Relaxed structures from a DFT study of W on Ge's site at the 90° Shockley partial in Ge (Fd-3m)

They can include metastable forms and reference structures, such as a clean host or a free molecule. Learned potentials proposed many of the starting structures, and made any amorphous part.

The defect in the dipole's cell (Ge575W, charge -1, net moment 1 μB), relaxed in r2SCAN:
576
Lattice="19.6782 -19.7375 0.0104 21.9969 19.7375 -0.0297 0 0 16.0607" pbc="T T T"
Ge 20.495 -16.86 0.014
Ge 22.777 -16.021 0.013
Ge 15.711 -13.593 0.012
Ge 22.69 -13.562 0.009
Ge 18.033 -12.753 0.013
Ge 24.969 -12.695 0.004
Ge 11.003 -10.317 0.02
Ge 18.014 -10.284 0.009
Ge 24.947 -10.253 0
Ge 20.339 -9.457 0.006
Ge 20.38 -6.993 0.006
Ge 15.734 -6.168 0.002
Ge 22.707 -6.165 0.001
Ge 29.579 -6.204 -0.004
Ge 8.614 -6.148 0.011
Ge 8.53 -3.671 -0.002
Ge 15.843 -3.696 0.003
Ge 22.825 -3.704 0.003
Ge 3.826 -2.879 0.018
Ge 18.218 -2.884 0.002
Ge 25.16 -2.877 -0.008
Ge 18.541 -0.432 0.01
Ge 1.122 0.411 0.026
Ge 20.881 0.412 -0.005
Ge 28.183 2.839 0.007
Ge 35.461 2.779 -0.014
Ge 7.671 2.917 -0.005
Ge 21.16 2.866 0.004
Ge 14.359 3.017 0.015
Ge 30.593 3.56 0.021
Ge 23.506 3.696 0.007
Ge 37.776 3.675 -0.009
Ge 16.662 3.762 0.002
Ge 30.64 6.067 0.022
Ge 16.72 6.199 -0.001
Ge 23.613 6.159 0.003
Ge 32.986 6.91 -0.005
Ge 19.027 7.002 -0.004
Ge 25.954 6.97 0.009
Ge 19.047 9.449 -0.008
Ge 25.983 9.439 0.001
Ge 14.453 10.268 0.009
Ge 21.35 10.278 -0.01
Ge 28.317 10.255 0.011
Ge 14.418 12.705 0.025
Ge 21.313 12.735 -0.017
Ge 28.29 12.735 -0.004
Ge 23.618 13.561 -0.014
Ge 23.519 16.022 -0.019
Ge 3.49 -0.416 0.081
Ge 7.951 0.448 0.073
Ge 13.932 0.638 0.276
Ge 32.846 -0.164 0.961
Ge 11.61 0.646 1.306
Ge 11.042 2.998 1.84
Ge 12.201 -6.09 1.944
Ge 12.239 -3.583 1.876
Ge 32.845 -3.604 1.905
Ge 35.046 -0.59 1.883
Ge 8.717 7.077 1.932
Ge 17.024 -16.86 2.013
Ge 19.322 -16.022 2.02
Ge 19.225 -13.563 2.017
Ge 26.125 -13.522 1.996
Ge 14.497 -12.805 2.022
Ge 21.529 -12.736 2.013
Ge 14.5 -10.307 2.013
Ge 21.501 -10.277 2.01
Ge 28.383 -10.235 1.973
Ge 16.839 -9.47 2.02
Ge 30.699 -9.474 1.99
Ge 9.839 -9.446 2.028
Ge 23.805 -9.44 2.009
Ge 30.697 -7.051 1.987
Ge 16.88 -6.989 2.022
Ge 23.841 -6.987 2.008
Ge 9.845 -6.934 2.014
Ge 19.227 -6.174 2.016
Ge 26.152 -6.167 1.995
Ge 32.931 -6.097 1.994
Ge 5.033 -3.689 2.031
Ge 19.341 -3.706 2.021
Ge 26.258 -3.713 2.001
Ge 35.199 -3.019 1.985
Ge 21.693 -2.879 2.01
Ge 28.578 -2.93 2.005
Ge 7.356 -2.829 2.043
Ge 14.687 -2.822 1.988
Ge 28.828 -0.462 2.006
Ge 21.976 -0.423 2.008
Ge 17.506 0.416 2.04
Ge 24.344 0.41 1.978
Ge 39.34 0.413 1.956
Ge 4.26 2.888 2.013
Ge 17.724 2.874 2.012
Ge 24.649 2.863 2.016
Ge 34.153 3.509 2.01
Ge 20.046 3.698 2.013
Ge 27.032 3.655 2.029
Ge 6.506 3.771 1.979
Ge 13.272 3.896 1.995
Ge 34.154 6.036 2.003
Ge 27.122 6.133 2.017
Ge 20.148 6.156 2.004
Ge 13.297 6.302 2.003
Ge 29.487 6.914 2.044
Ge 15.607 7.035 2.005
Ge 22.468 6.989 2.007
Ge 29.505 9.421 2.018
Ge 15.607 9.464 2.004
Ge 22.501 9.451 2.001
Ge 17.902 10.277 1.996
Ge 24.822 10.277 2.004
Ge 17.861 12.721 1.986
Ge 24.795 12.745 1.998
Ge 20.148 13.554 1.989
Ge 27.116 13.579 2.001
Ge 20.048 16.007 1.977
Ge 22.326 16.846 1.984
Ge 21.997 19.308 1.986
Ge 15.188 -0.389 2.086
Ge 4.666 0.435 2.087
Ge 31.669 2.808 2.132
Ge 7.081 -0.357 2.197
Ge 31.087 0.398 2.537
Ge 11.747 -0.36 3.612
Ge 11.135 -2.769 3.911
Ge 35.914 0.408 3.936
Ge 9.884 3.856 3.86
Ge 9.872 6.281 3.915
Ge 20.501 -16.852 4.029
Ge 22.782 -16.012 4.03
Ge 15.732 -13.575 4.025
Ge 22.685 -13.56 4.022
Ge 18.05 -12.747 4.026
Ge 24.974 -12.728 4.014
Ge 11.007 -10.307 4.033
Ge 18.025 -10.281 4.023
Ge 24.941 -10.283 4.011
Ge 20.346 -9.459 4.02
Ge 27.234 -9.461 3.991
Ge 13.336 -9.433 4.012
Ge 20.384 -6.998 4.019
Ge 27.242 -7.033 4.002
Ge 13.356 -6.928 3.988
Ge 29.55 -6.292 3.994
Ge 22.705 -6.166 4.016
Ge 8.684 -6.059 4.033
Ge 15.72 -6.135 4.028
Ge 29.583 -3.885 4.009
Ge 36.326 -3.779 4.01
Ge 15.799 -3.653 4.036
Ge 22.817 -3.709 4.015
Ge 8.671 -3.536 4.024
Ge 3.799 -2.887 4.027
Ge 18.197 -2.868 4.032
Ge 25.141 -2.886 4.007
Ge 3.465 -0.423 4.032
Ge 25.376 -0.429 4.012
Ge 38.263 -0.428 3.974
Ge 1.133 0.422 4.004
Ge 27.697 0.37 3.993
Ge 14.295 2.905 3.979
Ge 21.164 2.868 4.024
Ge 35.497 2.855 3.998
Ge 7.617 3.017 4.014
Ge 16.61 3.702 4.014
Ge 23.509 3.697 4.023
Ge 37.818 3.697 3.994
Ge 16.701 6.155 4.005
Ge 23.62 6.165 4.015
Ge 32.998 6.922 4.02
Ge 19.011 6.976 4.008
Ge 25.963 6.983 4.018
Ge 12.16 7.076 4.005
Ge 19.038 9.428 3.997
Ge 12.153 9.497 4.004
Ge 25.999 9.462 4.011
Ge 14.449 10.303 3.986
Ge 21.341 10.266 4.006
Ge 28.339 10.295 4.016
Ge 14.413 12.748 3.97
Ge 21.306 12.724 3.996
Ge 28.337 12.792 4.005
Ge 16.715 13.522 4.001
Ge 23.607 13.553 4
Ge 23.503 16.011 3.991
Ge 18.896 16.845 3.984
Ge 31.808 -2.96 4.088
Ge 18.512 -0.415 4.093
Ge 14.045 0.441 4.067
Ge 20.884 0.412 4.052
Ge 28.165 2.812 4.062
Ge 30.637 6.098 4.097
Ge 30.6 3.599 4.179
Ge 8.044 0.627 4.302
Ge 31.216 -0.656 4.785
Ge 10.358 0.638 5.341
Ge 28.921 -0.643 5.831
Ge 10.919 2.981 5.867
Ge 17.018 -16.86 6.043
Ge 19.319 -16.027 6.041
Ge 19.223 -13.567 6.038
Ge 26.118 -13.512 6.037
Ge 14.554 -12.742 6.035
Ge 21.527 -12.743 6.034
Ge 14.529 -10.264 6.019
Ge 21.494 -10.286 6.031
Ge 28.385 -10.258 5.993
Ge 23.797 -9.458 6.021
Ge 30.685 -9.459 6.022
Ge 9.838 -9.446 6.043
Ge 16.863 -9.449 6.029
Ge 16.898 -6.979 6.025
Ge 23.823 -7.011 6.024
Ge 30.683 -7.037 6.022
Ge 9.846 -6.94 6.037
Ge 32.983 -6.262 6.03
Ge 19.241 -6.168 6.027
Ge 26.128 -6.205 6.013
Ge 12.197 -6.094 6.013
Ge 26.192 -3.77 6.022
Ge 32.959 -3.841 6.04
Ge 5.012 -3.709 6.027
Ge 19.357 -3.706 6.029
Ge 12.228 -3.591 5.987
Ge 28.494 -3.028 6.002
Ge 21.707 -2.876 6.028
Ge 35.182 -2.929 6.002
Ge 7.316 -2.824 6.021
Ge 34.936 -0.456 5.964
Ge 24.345 0.419 6.043
Ge 39.398 0.419 5.979
Ge 4.259 2.897 6.03
Ge 17.708 2.868 6.028
Ge 24.639 2.874 6.038
Ge 13.231 3.741 5.994
Ge 20.038 3.691 6.028
Ge 27.011 3.682 6.046
Ge 34.32 3.673 6.046
Ge 6.512 3.79 6.042
Ge 34.23 6.147 6.027
Ge 13.265 6.189 5.997
Ge 20.144 6.153 6.019
Ge 27.109 6.154 6.035
Ge 8.728 7.046 5.952
Ge 15.57 6.997 5.998
Ge 22.467 6.98 6.023
Ge 15.587 9.442 5.986
Ge 22.498 9.443 6.014
Ge 29.494 9.461 6.037
Ge 17.896 10.241 6.002
Ge 24.819 10.266 6.019
Ge 17.87 12.681 5.991
Ge 24.786 12.734 6.009
Ge 20.149 13.55 5.999
Ge 27.105 13.562 6.011
Ge 20.062 16.007 5.99
Ge 22.341 16.848 6.002
Ge 22.064 19.318 6.001
Ge 14.643 -2.819 6.07
Ge 6.794 -0.385 6.131
Ge 22.009 -0.423 6.05
Ge 4.483 0.428 6.073
Ge 17.342 0.422 6.108
Ge 29.459 6.977 6.065
Ge 14.91 -0.351 6.207
Ge 31.997 2.813 6.15
Ge 32.665 0.404 6.39
Ge 10.228 -0.392 7.62
Ge 10.854 -2.805 7.917
Ge 27.967 0.346 7.933
Ge 9.886 3.839 7.91
Ge 22.775 -16.021 8.049
Ge 22.689 -13.562 8.043
Ge 18.049 -12.742 8.049
Ge 24.969 -12.696 8.038
Ge 18.022 -10.273 8.044
Ge 24.947 -10.253 8.032
Ge 13.346 -9.458 8.03
Ge 20.345 -9.452 8.04
Ge 27.249 -9.435 8.003
Ge 13.383 -6.969 8.005
Ge 20.383 -6.988 8.041
Ge 27.275 -6.994 8.019
Ge 15.739 -6.162 8.036
Ge 22.709 -6.163 8.036
Ge 29.584 -6.2 8.032
Ge 8.613 -6.146 8.042
Ge 29.625 -3.756 8.04
Ge 36.345 -3.809 7.976
Ge 8.529 -3.67 8.029
Ge 15.846 -3.691 8.037
Ge 22.823 -3.7 8.042
Ge 18.222 -2.88 8.039
Ge 25.158 -2.876 8.033
Ge 25.546 -0.43 7.998
Ge 38.344 -0.442 7.995
Ge 36.041 0.371 7.963
Ge 28.214 2.818 8.016
Ge 7.668 2.916 8.025
Ge 21.16 2.866 8.04
Ge 14.357 3.016 8.043
Ge 23.505 3.694 8.048
Ge 37.821 3.698 8.038
Ge 16.658 3.767 8.026
Ge 30.647 6.096 8.049
Ge 16.716 6.205 8.015
Ge 23.611 6.157 8.036
Ge 9.862 6.261 7.961
Ge 32.999 6.933 8.034
Ge 12.16 7.037 8
Ge 19.025 7.001 8.024
Ge 25.952 6.969 8.046
Ge 19.045 9.448 8.018
Ge 25.981 9.44 8.032
Ge 12.156 9.459 8.002
Ge 14.468 10.225 8.008
Ge 21.348 10.278 8.019
Ge 28.312 10.266 8.046
Ge 14.453 12.646 8.008
Ge 21.311 12.736 8.013
Ge 28.287 12.742 8.027
Ge 16.73 13.494 7.989
Ge 23.616 13.563 8.018
Ge 23.517 16.023 8.017
Ge 18.909 16.828 7.996
Ge 20.492 -16.859 8.057
Ge 15.73 -13.571 8.052
Ge 11.008 -10.299 8.054
Ge 31.94 -3.008 8.09
Ge 3.824 -2.88 8.053
Ge 3.487 -0.416 8.129
Ge 18.554 -0.429 8.055
Ge 1.118 0.411 8.092
Ge 7.947 0.447 8.103
Ge 20.901 0.41 8.051
Ge 35.52 2.813 8.056
Ge 30.627 3.595 8.085
Ge 13.931 0.637 8.306
Ge 32.534 -0.674 8.602
Ge 11.607 0.644 9.335
Ge 34.78 -0.661 9.773
Ge 12.239 -3.581 9.907
Ge 11.041 2.996 9.869
Ge 26.121 -13.529 10.029
Ge 21.526 -12.738 10.049
Ge 14.501 -10.307 10.047
Ge 21.501 -10.279 10.044
Ge 28.375 -10.252 10.007
Ge 30.686 -9.497 10.023
Ge 23.806 -9.44 10.042
Ge 30.684 -7.077 10.027
Ge 23.845 -6.987 10.042
Ge 9.845 -6.932 10.046
Ge 32.997 -6.365 10.048
Ge 26.156 -6.165 10.03
Ge 12.201 -6.088 9.977
Ge 33.014 -3.97 10.03
Ge 26.263 -3.71 10.041
Ge 35.244 -3.05 10
Ge 14.686 -2.82 10.02
Ge 24.432 0.399 10.044
Ge 4.259 2.884 10.048
Ge 17.719 2.884 10.042
Ge 24.672 2.858 10.042
Ge 20.043 3.702 10.046
Ge 6.504 3.766 10.011
Ge 13.27 3.893 10.024
Ge 34.155 6.039 10.039
Ge 27.131 6.121 10.041
Ge 20.144 6.159 10.035
Ge 13.297 6.298 10.031
Ge 15.609 7.024 10.029
Ge 22.465 6.99 10.039
Ge 8.712 7.064 9.964
Ge 15.613 9.448 10.026
Ge 29.505 9.424 10.046
Ge 22.497 9.452 10.031
Ge 17.904 10.271 10.025
Ge 24.819 10.277 10.035
Ge 17.864 12.713 10.02
Ge 24.793 12.744 10.029
Ge 20.148 13.551 10.022
Ge 27.114 13.579 10.035
Ge 20.044 16.003 10.017
Ge 22.322 16.843 10.024
Ge 17.016 -16.873 10.075
Ge 19.316 -16.028 10.065
Ge 19.221 -13.569 10.056
Ge 14.496 -12.806 10.058
Ge 16.84 -9.469 10.054
Ge 9.838 -9.443 10.063
Ge 16.882 -6.988 10.056
Ge 19.229 -6.171 10.051
Ge 5.032 -3.691 10.065
Ge 19.346 -3.702 10.057
Ge 21.699 -2.873 10.05
Ge 28.582 -2.91 10.064
Ge 7.356 -2.83 10.075
Ge 28.866 -0.454 10.072
Ge 15.187 -0.387 10.117
Ge 22.033 -0.422 10.059
Ge 4.672 0.433 10.125
Ge 17.503 0.424 10.073
Ge 39.3 0.395 10.065
Ge 34.165 3.514 10.056
Ge 27.059 3.637 10.054
Ge 29.49 6.921 10.078
Ge 21.975 19.303 10.057
Ge 7.086 -0.358 10.23
Ge 31.703 2.792 10.167
Ge 31.192 0.359 10.296
Ge 11.746 -0.36 11.641
Ge 11.134 -2.769 11.942
Ge 9.884 3.849 11.89
Ge 9.87 6.272 11.947
Ge 24.977 -12.723 12.046
Ge 24.947 -10.275 12.044
Ge 27.242 -9.451 12.022
Ge 13.33 -9.441 12.045
Ge 27.261 -7.015 12.034
Ge 13.354 -6.933 12.02
Ge 29.569 -6.255 12.034
Ge 22.71 -6.164 12.049
Ge 22.831 -3.705 12.049
Ge 31.94 -3.113 12.025
Ge 25.16 -2.872 12.049
Ge 38.06 -0.463 12.017
Ge 35.561 0.259 12.005
Ge 1.142 0.419 12.044
Ge 14.294 2.906 12.01
Ge 21.172 2.868 12.05
Ge 7.619 3.012 12.045
Ge 37.748 3.64 12.037
Ge 16.607 3.71 12.048
Ge 23.521 3.695 12.046
Ge 16.696 6.164 12.043
Ge 23.623 6.163 12.042
Ge 19.008 6.979 12.041
Ge 25.969 6.977 12.043
Ge 12.158 7.064 12.036
Ge 19.034 9.431 12.034
Ge 12.151 9.48 12.037
Ge 26.001 9.457 12.037
Ge 14.468 10.223 12.042
Ge 21.338 10.265 12.038
Ge 28.341 10.291 12.047
Ge 21.302 12.722 12.031
Ge 28.337 12.788 12.037
Ge 16.715 13.507 12.036
Ge 23.605 13.548 12.034
Ge 23.5 16.006 12.027
Ge 18.883 16.837 12.024
Ge 20.504 -16.855 12.067
Ge 22.784 -16.011 12.064
Ge 15.696 -13.621 12.063
Ge 22.688 -13.559 12.055
Ge 18.022 -12.773 12.06
Ge 11.005 -10.319 12.065
Ge 18.013 -10.301 12.056
Ge 20.338 -9.468 12.052
Ge 20.386 -7.003 12.051
Ge 8.684 -6.061 12.064
Ge 15.716 -6.137 12.06
Ge 29.62 -3.828 12.062
Ge 36.321 -3.792 12.059
Ge 15.798 -3.654 12.067
Ge 8.671 -3.538 12.055
Ge 3.797 -2.891 12.061
Ge 18.194 -2.866 12.062
Ge 3.471 -0.427 12.068
Ge 18.516 -0.411 12.12
Ge 25.523 -0.429 12.086
Ge 14.041 0.443 12.095
Ge 20.893 0.412 12.076
Ge 28.206 2.818 12.087
Ge 35.412 2.756 12.066
Ge 30.642 6.06 12.105
Ge 32.985 6.908 12.055
Ge 14.451 12.637 12.058
Ge 27.907 0.358 12.164
Ge 30.619 3.561 12.249
Ge 8.052 0.624 12.332
Ge 31.81 -0.711 12.419
Ge 10.362 0.637 13.374
Ge 10.921 2.98 13.9
Ge 14.502 -10.31 14.049
Ge 28.379 -10.268 14.023
Ge 30.676 -9.477 14.05
Ge 26.154 -6.168 14.042
Ge 12.194 -6.098 14.043
Ge 26.258 -3.72 14.045
Ge 12.226 -3.593 14.017
Ge 35.141 -2.954 14.038
Ge 39.334 0.395 13.963
Ge 13.232 3.741 14.027
Ge 13.266 6.187 14.031
Ge 20.144 6.155 14.049
Ge 8.726 7.039 13.981
Ge 22.469 6.98 14.049
Ge 22.498 9.442 14.044
Ge 17.893 10.244 14.042
Ge 24.821 10.262 14.047
Ge 17.863 12.686 14.035
Ge 24.788 12.729 14.039
Ge 20.144 13.548 14.035
Ge 27.107 13.558 14.042
Ge 20.051 16.004 14.028
Ge 22.332 16.845 14.032
Ge 22.027 19.312 14.009
Ge 16.996 -16.88 14.066
Ge 19.301 -16.037 14.069
Ge 19.215 -13.576 14.067
Ge 26.117 -13.516 14.067
Ge 14.493 -12.807 14.065
Ge 21.522 -12.743 14.063
Ge 21.498 -10.283 14.06
Ge 9.836 -9.454 14.072
Ge 16.84 -9.475 14.058
Ge 23.804 -9.446 14.051
Ge 30.671 -7.062 14.053
Ge 16.887 -6.998 14.054
Ge 23.844 -6.992 14.054
Ge 9.845 -6.946 14.067
Ge 32.969 -6.314 14.066
Ge 19.232 -6.178 14.055
Ge 32.941 -3.915 14.087
Ge 5.015 -3.713 14.058
Ge 19.353 -3.713 14.055
Ge 21.705 -2.878 14.054
Ge 28.561 -2.911 14.057
Ge 7.317 -2.826 14.051
Ge 14.64 -2.819 14.099
Ge 34.429 -0.562 14.109
Ge 29.291 -0.537 14.061
Ge 22.018 -0.426 14.069
Ge 4.498 0.428 14.098
Ge 17.333 0.425 14.129
Ge 24.363 0.415 14.056
Ge 4.264 2.895 14.059
Ge 17.709 2.871 14.058
Ge 24.649 2.872 14.062
Ge 34.123 3.514 14.079
Ge 20.041 3.693 14.053
Ge 27.019 3.679 14.064
Ge 6.514 3.788 14.072
Ge 34.162 6.03 14.054
Ge 27.113 6.149 14.061
Ge 15.572 6.991 14.053
Ge 29.47 6.952 14.083
Ge 15.589 9.432 14.061
Ge 29.497 9.441 14.063
Ge 6.803 -0.387 14.16
Ge 14.904 -0.351 14.235
Ge 31.798 2.412 14.197
W 31.855 -0.105 14.798
Ge 10.231 -0.393 15.653
Ge 10.855 -2.806 15.948
Ge 31.804 -2.631 15.855
Ge 35.952 0.341 15.886
Ge 9.888 3.841 15.941
Ge 27.247 -9.432 16.03
Ge 13.379 -6.978 16.032
Ge 27.274 -6.993 16.045
Ge 29.65 -3.774 16.047
Ge 36.314 -3.792 16.02
Ge 25.513 -0.431 16.032
Ge 38.288 -0.448 15.976
Ge 27.918 0.377 15.981
Ge 9.864 6.264 15.992
Ge 12.162 7.04 16.032
Ge 12.157 9.462 16.034
Ge 16.711 13.51 16.029
Ge 18.888 16.829 16.028
Ge 13.338 -9.47 16.057
